Task: estimate the LDA result for the (010) surface of In4GaAsSb4 (Imm2) (9.0 Å film) (remark: doubtful: it includes the strain energy of another functional's geometry).
Answer: surface formation energy 0.54 J/m2

Task: estimate the TM result for the (11-20) surface of SrAu2AgAl2 (P-3m1) (8.8 Å film) (remark: doubtful: it includes the strain energy of another functional's geometry).
Answer: surface formation energy 1.16 J/m2

Task: estimate the SevenNet-0 (machine-learned potential) result for the (100) surface of Mg2HfO4 (C2/m) (15.8 Å film).
Answer: surface formation energy 0.65 J/m2

Q: What does r²SCAN give for the (100) surface of Ba2HgAsBi (Cmc21) (4.8 Å film)?
A: The surface formation energy is 0.54 J/m2.

Q: What does HSE06 give for GaCuHf$_{4}$ (101) (P4/mcc) (slab thickness = 4.0 Å) (remark: doubtful: it includes the strain energy of another functional's geometry)?
A: The surface formation energy is 1.86 J/m2.

Task: estimate the r²SCAN result for Fe$_{3}$As (0001) (P6$_{3}$/mmc) (slab thickness = 4.2 Å).
Answer: surface formation energy 1.37 J/m2

Q: What does SevenNet-l3i5 (machine-learned potential) give for BiIn$_{2}$Au$_{3}$ (010) (Cmcm) (slab thickness = 11.5 Å)?
A: The surface formation energy is 0.41 J/m2.

Task: estimate the LDA result for Na$_{2}$K$_{3}$I$_{5}$ (010) (Immm) (slab thickness = 10.3 Å) (remark: doubtful: it includes the strain energy of another functional's geometry).
Answer: surface formation energy 0.16 J/m2

Task: estimate the PET-OMat-S (machine-learned potential) result for Ni$_{6}$Pt (11$\bar{2}$0) (R$\bar{3}$m) (slab thickness = 6.4 Å).
Answer: surface formation energy 2.25 J/m2

Q: What does r2SCAN+SOC give for Bi$_{2}$AuMg$_{6}$ (10$\bar{1}$0) (P$\bar{6}$2m) (slab thickness = 13.2 Å) (remark: doubtful: it includes the strain energy of another functional's geometry)?
A: The surface formation energy is 0.45 J/m2.

Task: estimate the HSE06 result for the (100) surface of FeCoPt4Ni2 (I4/mmm) (3.8 Å film) (remark: doubtful: it includes the strain energy of another functional's geometry).
Answer: surface formation energy 2.06 J/m2

Task: estimate the SCAN result for AlB$_{2}$P$_{2}$As (100) (I$\bar{4}$m2) (slab thickness = 5.2 Å) (remark: doubtful: it includes the strain energy of another functional's geometry).
Answer: surface formation energy 1.34 J/m2

Task: estimate the WC result for LiRbCl$_{2}$ (100) (P4/nmm) (slab thickness = 11.8 Å) (remark: doubtful: it includes the strain energy of another functional's geometry).
Answer: surface formation energy 0.19 J/m2

Task: estimate the PET-OMat-S (machine-learned potential) result for RuV$_{2}$ (0001) (P$\bar{3}$m1) (slab thickness = 13.3 Å).
Answer: surface formation energy 2.75 J/m2

Q: What does HSE06 give for Sn$_{2}$Ir (311) (Fm$\bar{3}$m) (slab thickness = 5.7 Å) (remark: doubtful: it includes the strain energy of another functional's geometry)?
A: The surface formation energy is 1.24 J/m2.

Q: What does HSE06 give for AlGa$_{4}$Sb$_{5}$ (100) (I$\bar{4}$) (slab thickness = 14.5 Å) (remark: doubtful: it includes the strain energy of another functional's geometry)?
A: The surface formation energy is 0.76 J/m2.

Q: What does EAM (force field) give for hcp nickel (11$\bar{2}$0) (slab thickness = 6.1 Å)?
A: The surface formation energy is 2.03 J/m2.
In the lab, Ni (Fm-3m) shows a mean surface energy of 1.94 J/m² (at melting point, in vacuum, zero creep).

Q: What does SOGGA give for the (11-20) surface of ZrNbAlC (P-6m2) (7.9 Å film) (remark: doubtful: it includes the strain energy of another functional's geometry)?
A: The surface formation energy is 2.55 J/m2.

Q: What does HISS give for the (001) surface of Sr2Pt2Al3 (C2/m) (12.9 Å film) (remark: doubtful: it includes the strain energy of another functional's geometry)?
A: The surface formation energy is 1.07 J/m2.

Q: What does HSE06 give for InCo$_{2}$Y (001) (Pmma) (slab thickness = 7.1 Å) (remark: doubtful: it includes the strain energy of another functional's geometry)?
A: The surface formation energy is 0.90 J/m2.

Task: estimate the LDA result for CoAuS$_{2}$ (11$\bar{2}$0) (P6$_{3}$/mmc) (slab thickness = 6.6 Å) (remark: doubtful: it includes the strain energy of another functional's geometry).
Answer: surface formation energy 1.24 J/m2

Task: estimate the rev-vdW-DF2 result for MoW$_{2}$Ta (110) (F$\bar{4}$3m) (slab thickness = 6.7 Å) (remark: doubtful: it includes the strain energy of another functional's geometry).
Answer: surface formation energy 3.47 J/m2

Q: What does optB86b-vdW give for the (0001) surface of Mg2Ga (P63/mmc) (21.6 Å film)?
A: The surface formation energy is 0.70 J/m2.

Q: What does PET-MAD-S 1.6 (machine-learned potential) give for VNb$_{5}$ (100) (C2/m) (slab thickness = 9.7 Å)?
A: The surface formation energy is 2.39 J/m2.

Q: What does r²SCAN give for In$_{6}$Pd$_{2}$Rh (0001) (P$\bar{3}$m1) (slab thickness = 10.8 Å)?
A: The surface formation energy is 0.82 J/m2.

Q: What does r²SCAN give for the (110) surface of MoFe2Pt3 (P4/mmm) (3.8 Å film)?
A: The surface formation energy is 2.33 J/m2.

Task: estimate the AM05 result for the (11-20) surface of SrHOCl (P63mc) (6.2 Å film) (remark: doubtful: it includes the strain energy of another functional's geometry).
Answer: surface formation energy 0.49 J/m2

Task: estimate the BEEF-vdW result for Ga$_{4}$Ag$_{2}$Sc$_{3}$ (001) (C2/m) (slab thickness = 21.8 Å) (remark: doubtful: it includes the strain energy of another functional's geometry).
Answer: surface formation energy 1.04 J/m2

Q: What does r²SCAN give for the (100) surface of BaZrN2 (P4/nmm) (8.3 Å film)?
A: The surface formation energy is 1.02 J/m2.

Q: What does SOGGA give for the (11-20) surface of Sc4InAl (P-6m2) (9.8 Å film) (remark: doubtful: it includes the strain energy of another functional's geometry)?
A: The surface formation energy is 1.40 J/m2.

Q: What does HSEsol give for the (101) surface of Ta4Mo (I4/mmm) (9.5 Å film) (remark: doubtful: it includes the strain energy of another functional's geometry)?
A: The surface formation energy is 3.21 J/m2.

Task: estimate the AM05 result for the (11-20) surface of Rb4PtAs2 (R-3m) (11.6 Å film) (remark: doubtful: it includes the strain energy of another functional's geometry).
Answer: surface formation energy 0.28 J/m2